Computed values

formula	space group	system	method	remark	result
trigonal lanthanum oxide	P-3m1	cleavage along the (0001) plane, A-type structure, cut between atomic planes 1.79 Å apart, with O outermost on both sides	r²SCAN	not checked against measurements	ideal work of separation to form two surfaces relaxed with (1×1) periodicity 1.60 J/m²; ideal work of separation W_sep to create two unrelaxed surfaces 1.623 J/m²; σ_max of the rigid traction–separation curve 13.4 GPa; critical opening δc at peak cohesive stress 0.45 Å; unrelaxed work of separation per bond broken 0.68 eV
cubic sodium chloride	Fm-3m	cleavage along the (111) plane, interlayer spacing 1.62 Å at the cut, Na termination on one face and Cl on the other	PBEsol on rescaled r²SCAN geometries	not checked against measurements; may depend on the slab's thickness; may be of another magnetic state	ideal work of separation to form two surfaces relaxed with (1×1) periodicity 3.17 J/m²; ideal work of separation W_sep to create two unrelaxed surfaces 3.36 J/m²
Al	Fm-3m	cleavage on the (210) plane, cut between atomic planes 0.89 Å apart	r²SCAN+rVV10 on r²SCAN geometries	not checked against measurements	ideal work of separation to form two surfaces relaxed with (1×1) periodicity 2.68 J/m²; ideal work of separation W_sep to create two unrelaxed surfaces 2.75 J/m²; ideal cleavage strength (rigid separation, estimated at the opening where the r2SCAN stress peaks) 15.0 GPa
cubic zirconium nitride	Fm-3m	cleavage along the (100) plane, separated between two adjacent mixed Zr–N layers, originally 2.29 Å apart	PBEsol on rescaled r²SCAN geometries	not checked against measurements	ideal work of separation to form two surfaces relaxed with (1×1) periodicity 3.26 J/m²; ideal work of separation W_sep to create two unrelaxed surfaces 3.72 J/m²; ideal cleavage strength (rigid separation, estimated at the opening where the r2SCAN stress peaks) 30.9 GPa
cubic tantalum nitride	Fm-3m	cleavage along the (100) plane, cut between atomic planes 2.20 Å apart, with Ta and N outermost on both sides, reconstructed in a cell of 4.40 × 4.40 Å	r²SCAN+rVV10 on r²SCAN geometries	not checked against measurements; in r2SCAN the structure is unstable, or nearly so, even before it's strained; may depend on the slab's thickness; r2SCAN probably overstates the clean faces' magnetism	relaxed cleavage energy (sum over both faces, most stable structure found in r2SCAN) 2.37 J/m²
cubic platinum	Fm-3m	cleavage along the (110) plane, cleaved with a step, in-plane cell dimensions 2.79 × 7.88 Å	r²SCAN+rVV10 on r²SCAN geometries	not checked against measurements	relaxed cleavage energy (sum over both faces, most stable structure found in r2SCAN) 4.66 J/m²
cubic cadmium telluride	F-43m	cleavage along the (111) plane, cleaved along a stepped path, lateral cell parameters 9.27 Å, 9.27 Å and 60°	r²SCAN+rVV10 on r²SCAN geometries	not checked against measurements; may depend on the slab's thickness	relaxed cleavage energy (sum over both faces, most stable structure found in r2SCAN) 0.931 J/m²
In	I4/mmm	cleavage on the (110) plane, body-centred tetragonal structure, cut between atomic planes 2.28 Å apart	PBEsol on rescaled r²SCAN geometries	not checked against measurements; in r2SCAN the structure is unstable, or nearly so, even before it's strained	ideal work of separation to form two surfaces relaxed with (1×1) periodicity 0.998 J/m²; ideal work of separation W_sep to create two unrelaxed surfaces 0.999 J/m²; ideal cleavage strength (rigid separation, estimated at the opening where the r2SCAN stress peaks) 5.58 GPa
tetragonal niobium trialuminide	I4/mmm	cleavage along the (100) plane, D022 structure, cut between atomic planes 1.92 Å apart, with Nb and Al outermost on both sides	RPBE on rescaled r²SCAN geometries	not checked against measurements	ideal work of separation to form two surfaces relaxed with (1×1) periodicity 3.74 J/m²; ideal work of separation W_sep to create two unrelaxed surfaces 3.83 J/m²; ideal cleavage strength (rigid separation, estimated at the opening where the r2SCAN stress peaks) 27.2 GPa
cubic iron	Im-3m	cleavage along the (100) plane, split where the atomic layer spacing is 1.39 Å	r²SCAN on rescaled PBEsol geometries	not checked against measurements	ideal work of separation to form two surfaces relaxed with (1×1) periodicity 4.76 J/m²; ideal work of separation W_sep to create two unrelaxed surfaces 4.79 J/m²; σ_max of the rigid traction–separation curve (estimated at the PBEsol peak position) 32.8 GPa
Ru	P63/mmc	cleavage through a sheet of Ca on Ru sites in the (0001) plane, 3.95 Ca per nm² or 1 per 4 primitive cells of the plane, neutral cell, cut between atomic planes 2.13 Å apart	r²SCAN+rVV10 on r²SCAN geometries	not checked against measurements	ideal work of separation to form two relaxed surfaces 4.19 J/m²
cubic copper	Fm-3m	brittle cleavage along a (111) sheet of Ir solutes occupying Cu lattice sites, 4.52 Ir atoms/nm² (1 per 4 primitive surface cells), charge-neutral supercell, cleaved between atomic layers 2.06 Å apart	RPBE on rescaled r²SCAN geometries	not checked against measurements	ideal work of separation to form two relaxed surfaces 2.45 J/m²
cubic magnesium oxide	Fm-3m	cleavage along the (311) plane, cleaved along a stepped path, lateral cell parameters 5.14 Å, 5.93 Å and 107°	HSE06 on r²SCAN geometries	not checked against measurements; may depend on the slab's thickness; may be of another magnetic state	relaxed cleavage energy (sum over both faces, most stable structure found in r2SCAN) 4.45 J/m²
hexagonal cobalt	P63/mmc	cleavage along the (0001) plane, split where the atomic layer spacing is 1.98 Å	r²SCAN on rescaled PBEsol geometries	not checked against measurements	ideal work of separation to form two surfaces relaxed with (1×1) periodicity 4.39 J/m²; ideal work of separation W_sep to create two unrelaxed surfaces 4.56 J/m²; σ_max of the rigid traction–separation curve (estimated at the PBEsol peak position) 34.6 GPa
orthorhombic nickel monosilicide	Pnma	cleavage along the (010) plane, MnP prototype, lattice parameters b < a < c, cut across a 1.67 Å interplanar gap, each side ending in Ni and Si	r²SCAN	not checked against measurements	ideal work of separation to form two surfaces relaxed with (1×1) periodicity 4.07 J/m²; ideal work of separation W_sep to create two unrelaxed surfaces 4.28 J/m²; σ_max of the rigid traction–separation curve 31.9 GPa; critical opening δc at peak cohesive stress 0.6 Å; unrelaxed work of separation per bond broken 0.63 eV
cubic calcium fluoride	Fm-3m	cleavage along the (110) plane, fluorite-type structure, with a stepped cut in a cell of 3.84 × 10.87 Å	HSE06 on r²SCAN geometries	not checked against measurements	relaxed cleavage energy (sum over both faces, most stable structure found in r2SCAN) 1.112 J/m²
hexagonal boron nitride	P63/mmc	cleavage along the (10-10) plane, layered hexagonal form, fracture between atomic planes initially 1.44 Å apart, B and N in the top layer of each fracture surface	optB88-vdW on rescaled r²SCAN+rVV10 geometries	not checked against measurements	ideal work of separation to form two surfaces relaxed with (1×1) periodicity 4.04 J/m²; ideal work of separation W_sep to create two unrelaxed surfaces 11.93 J/m²; maximum of the rigid traction-separation curve, estimated at the opening of the r2SCAN+rVV10 maximum 90.3 GPa
IrAl	Pm-3m	cleavage on the (110) plane, cut between atomic planes 2.12 Å apart, with Ir and Al outermost on both sides	r²SCAN+rVV10 on r²SCAN geometries	not checked against measurements	ideal work of separation to form two surfaces relaxed with (1×1) periodicity 4.55 J/m²; ideal work of separation W_sep to create two unrelaxed surfaces 5.05 J/m²; ideal cleavage strength (rigid separation, estimated at the opening where the r2SCAN stress peaks) 34.6 GPa
cubic ruthenium monosilicide	Pm-3m	cleavage along the (100) plane, interlayer spacing 1.46 Å at the cut, Ru termination on one face and Si on the other	r²SCAN	not checked against measurements; r2SCAN probably overstates the clean faces' magnetism	ideal work of separation to form two surfaces relaxed with (1×1) periodicity 6.12 J/m²; ideal work of separation W_sep to create two unrelaxed surfaces 6.67 J/m²; σ_max of the rigid traction–separation curve 42.6 GPa; critical opening δc at peak cohesive stress 0.49 Å; unrelaxed work of separation per bond broken 0.59 eV
orthorhombic hafnium disilicide	Cmcm	cleavage along the (010) plane, C49 structure, axes c < a < b, cut between atomic planes 1.55 Å apart, with Si outermost on both sides	PBEsol on rescaled r²SCAN geometries	not checked against measurements	ideal work of separation to form two surfaces relaxed with (1×1) periodicity 3.82 J/m²; ideal work of separation W_sep to create two unrelaxed surfaces 3.98 J/m²; ideal cleavage strength (rigid separation, estimated at the opening where the r2SCAN stress peaks) 29.3 GPa
tetragonal molybdenum disilicide	I4/mmm	cleavage along the (100) plane, C11b lattice, separation along a stepped cut, cell dimensions 3.20 Å × 15.63 Å	r²SCAN+rVV10 on r²SCAN geometries	not checked against measurements	relaxed cleavage energy (sum over both faces, most stable structure found in r2SCAN) 5.92 J/m²
trigonal silica	P3121	cleavage along the (0001) plane, α-quartz structure, cut between atomic planes 0.54 Å apart, with O outermost on both sides, reconstructed in a cell of 4.91 × 8.51 Å	r²SCAN+rVV10 on r²SCAN geometries	not checked against measurements; may depend on the slab's thickness; the slab may have begun to change phase, so it may depend on the thickness	relaxed cleavage energy (sum over both faces, most stable structure found in r2SCAN) 1.381 J/m²
hexagonal zinc	P63/mmc	cleavage along the (10-10) plane, split where the atomic layer spacing is 1.51 Å	RPBE on rescaled r²SCAN geometries	not checked against measurements; may depend on the slab's thickness	ideal work of separation to form two surfaces relaxed with (1×1) periodicity 1.164 J/m²
cubic barium fluoride	Fm-3m	cleavage along the (111) plane, CaF2 prototype, two F-terminated surfaces, initial interplanar distance 1.79 Å at the cleavage plane	r²SCAN	not checked against measurements	ideal work of separation to form two surfaces relaxed with (1×1) periodicity 0.692 J/m²; ideal work of separation W_sep to create two unrelaxed surfaces 0.719 J/m²; σ_max of the rigid traction–separation curve 6.04 GPa; critical opening δc at peak cohesive stress 0.45 Å; unrelaxed work of separation per bond broken 0.15 eV
orthorhombic titanium disilicide	Fddd	cleavage along the (011) plane, structure type C54, axis convention c > a > b, cut across a 2.08 Å interlayer gap, each face ending in both Ti and Si atoms	RPBE on rescaled r²SCAN geometries	not checked against measurements; may be of another magnetic state	ideal work of separation to form two surfaces relaxed with (1×1) periodicity 3.38 J/m²; ideal work of separation W_sep to create two unrelaxed surfaces 3.63 J/m²; ideal cleavage strength (rigid separation, estimated at the opening where the r2SCAN stress peaks) 28.5 GPa
Ir	Fm-3m	cleavage on the (100) plane, cut between atomic planes 1.92 Å apart	PBEsol on rescaled r²SCAN geometries	not checked against measurements	ideal work of separation to form two surfaces relaxed with (1×1) periodicity 6.65 J/m²; ideal work of separation W_sep to create two unrelaxed surfaces 6.91 J/m²; ideal cleavage strength (rigid separation, estimated at the opening where the r2SCAN stress peaks) 50.1 GPa
monoclinic hafnium oxide	P21/c	cleavage along the (-111) plane, baddeleyite form, cell edges a < b < c, 100° between a and c, bulk layer spacing 0.67 Å at the cut, each face ending in oxygen	r²SCAN+rVV10 on r²SCAN geometries	not checked against measurements	ideal work of separation to form two surfaces relaxed with (1×1) periodicity 3.03 J/m²; ideal work of separation W_sep to create two unrelaxed surfaces 3.90 J/m²; ideal cleavage strength (rigid separation, estimated at the opening where the r2SCAN stress peaks) 30.2 GPa
cubic titanium carbide	Fm-3m	cleavage along the (110) plane, separated between two adjacent mixed Ti–C layers, originally 1.53 Å apart	r²SCAN	not checked against measurements	ideal work of separation to form two surfaces relaxed with (1×1) periodicity 7.81 J/m²; ideal work of separation W_sep to create two unrelaxed surfaces 8.48 J/m²; σ_max of the rigid traction–separation curve 54.2 GPa; critical opening δc at peak cohesive stress 0.6 Å; unrelaxed work of separation per bond broken 1.75 eV
cubic lead telluride	Fm-3m	cleavage along the (110) plane, cleaved with a step, in-plane cell dimensions 6.54 × 9.24 Å	PBEsol on rescaled r²SCAN geometries	not checked against measurements	relaxed cleavage energy (sum over both faces, most stable structure found in r2SCAN) 0.684 J/m²
cubic titanium nitride	Fm-3m	cleavage along the (110) plane, separated between two adjacent mixed Ti–N layers, originally 1.50 Å apart	PBEsol on rescaled r²SCAN geometries	not checked against measurements; may be of another magnetic state	ideal work of separation to form two surfaces relaxed with (1×1) periodicity 6.05 J/m²; ideal work of separation W_sep to create two unrelaxed surfaces 6.81 J/m²; ideal cleavage strength (rigid separation, estimated at the opening where the r2SCAN stress peaks) 48.2 GPa
rhombohedral alumina	R-3c	cleavage along the (0001) plane, corundum structure, cleaved between layers 0.48 Å apart, both surfaces Al-terminated	PBEsol on rescaled r²SCAN geometries	not checked against measurements	ideal work of separation to form two surfaces relaxed with (1×1) periodicity 3.58 J/m²; ideal work of separation W_sep to create two unrelaxed surfaces 7.54 J/m²; ideal cleavage strength (rigid separation, estimated at the opening where the r2SCAN stress peaks) 51.2 GPa
cubic silver	Fm-3m	brittle cleavage along a (111) sheet of Ge solutes occupying Ag lattice sites, 3.42 Ge atoms/nm² (1 per 4 primitive surface cells), charge-neutral supercell, cleaved between atomic layers 2.37 Å apart	PBEsol on rescaled r²SCAN geometries	not checked against measurements	ideal work of separation to form two relaxed surfaces 1.87 J/m²